Computed values

r²SCAN predicts that Pd5Ni5Ta2 (#47) (uniaxial strain ε = -1% along [010]) has a d_max from Ta to its first coordination shell of 2.698 angstrom and an average strain perpendicular to the loading direction of 0.383 %.
r2SCAN+D3(BJ) predicts that Pt2Ta2HfS10 (#12) (at 3 gigapascals) has a d_max from Ta to its first coordination shell of 2.513 angstrom and a ΔV/V0 of -6.300 %.
r²SCAN predicts that MnTa5 (#65) (biaxial ε∥ = -3%, (001) plane) has a d_max from Ta to its first coordination shell of 3.320 angstrom and an out-of-plane strain ε⊥ for the (001) orientation of 3.326 %.
r²SCAN predicts that yttrium tantalate (#36) (uniaxial strain ε = +3% along [001]) has a d_max from Ta to its first coordination shell of 2.140 angstrom and an average strain perpendicular to the loading direction of -0.829 %.
r²SCAN gives TaY3O7 (#63) a d_max from Ta to its first coordination shell of 1.992 angstrom.
r²SCAN predicts that orthorhombic lanthanum tantalate has a d_max from Ta to its first coordination shell of 2.093 angstrom.
r²SCAN predicts that AlTa5 (#65) (uniaxial strain ε = +2.25% along [010]) has a d_max from Ta to its first coordination shell of 3.415 angstrom and an average strain perpendicular to the loading direction of -0.762 %.
r²SCAN gives Ta3Ti3WIr5 (Cmm2) (at 10 GPa) a d_max from Ta to its first coordination shell of 3.480 angstrom and a ΔV/V0 of -3.485 %.
r2SCAN+D3(BJ) predicts that PtTaTe5 (#63) (biaxial ε∥ = +3%, (010) plane) has a d_max from Ta to its first coordination shell of 2.990 angstrom and an out-of-plane strain ε⊥ for the (010) orientation of -1.984 %.
r²SCAN gives Ta3TiB4 (#25) a d_max from Ta to its first coordination shell of 2.593 angstrom.
r²SCAN predicts that TaNb4Ru5 (P2/m) (+0.8% uniaxial strain along [001]) has a d_max from Ta to its first coordination shell of 2.659 angstrom and an average strain perpendicular to the loading direction of -0.273 %.
r²SCAN gives TaCaBa2O6 (#12) (biaxial ε∥ = +0.5%, (001) plane) a d_max from Ta to its first coordination shell of 1.991 angstrom and an out-of-plane strain ε⊥ for the (001) orientation of -0.462 %.